Task: estimate the r²SCAN result for Ca2GeO4 (dicalcium germanate) (#14) (at T = 300 K).
Answer: cubic forces at classical thermal displacements percent of harmonic 16, four phonon percent of heat carrying phonons scattering 17 and tunnelling percent of conductivity 34